Computed values

We ran PBEsol+DMFT on a (110)-oriented V<sub>2</sub>WFe surface [Fm-3m, cubic] (4.2 Å film) and found that its largest screened d-shell local moment in the paramagnetic phase is 0.444 μ_B, its instantaneous d-shell moment (maximum over sites) is 1.889 μ_B and its quasiparticle mass renormalization is 1.311.
When a neutral Si-on-Ge antisite (next to 3 Ge and 1 Si) in SiGe [Imm2] (32-atom cell) is calculated with DFT-LDA, the calculated width of the largest electronic gap close to E<sub>F</sub> is 0.425 eV and the calculated ε(lowest unoccupied) − ε(highest occupied) is 0.425 eV. Experimentally, Si0.5Ge0.5 (alloy, amorphous) has an optical gap of 1.45 eV (film, hydrogenated a-Si,Ge:H, about 50 at.% Ge, glow discharge, Tauc plot).
We ran r2SCAN meta-GGA on V<sub>7</sub>Fe<sub>6</sub> [R-3m, rhombohedral] (remark: doubtful) and found that its cell volume per atom is 12 Å^3/atom.
When a (100)-oriented CsTiSeS<sub>2</sub> surface [P-1, triclinic] (5.4 Å film) is calculated with DFT (PBEsol), the γ<sub>surf</sub> is 0.3 J m-2.
We ran r2SCAN+D4 on ordered Ba<sub>0.25</sub>Sr<sub>0.75</sub>S [Cmmm, orthorhombic] and found that its calculated width of the largest electronic gap close to E<sub>F</sub> is 2.753 eV and its calculated ε(lowest unoccupied) − ε(highest occupied) is 2.753 eV.
We ran DFT (PBEsol) on a substitutional gallium impurity at the tungsten site in omega-WB<sub>2</sub> (1 in 16) and found that its average DOS within approximately ±0.4 eV of the Fermi level is 0.273 states/eV per atom.
When Ti substituting for Bi in SrBi2O6 [P-31m] (1 in 6) is calculated with TM, the ΔE<sub>sub</sub> is -4.4 eV.
When a (010)-oriented ordered Cd<sub>0.8</sub>Hg<sub>0.2</sub>Se<sub>0.2</sub>Te<sub>0.8</sub> surface [Cm, monoclinic] (9.1 Å film) is calculated with HISS, the valence band maximum below the vacuum level is 6.0 eV.
We ran r2SCAN+SOC on a neutral calcium vacancy defect (site 2 of 4) in Ca<sub>7</sub>Sn<sub>2</sub>GeN<sub>2</sub> [Cmmm, orthorhombic] (24-atom cell, from the pure elements) (remark: doubtful: it includes the strain energy of another functional's geometry) and found that its formation energy E<sub>f</sub> is 2.8 eV.
When a substitutional hafnium impurity at the scandium site (15-fold site) in Sc<sub>2</sub>Ni<sub>12</sub>P<sub>7</sub> [P-6, hexagonal] (1 in 4) is calculated with HSE06 hybrid DFT, the ΔE<sub>sub</sub> is 0.3 eV.
When a (110)-oriented WRhPt surface [I4mm, tetragonal] (9.7 Å film) is calculated with r2SCAN+rVV10 (remark: doubtful: it includes the strain energy of another functional's geometry), the γ<sub>surf</sub> is 3.2 J m-2.
We ran HSE03 on a (100)-oriented Ga<sub>5</sub>Al<sub>7</sub> surface [C2/m, monoclinic] (19.7 Å film) (remark: doubtful: it includes the strain energy of another functional's geometry) and found that its γ<sub>surf</sub> is 0.7 J m-2.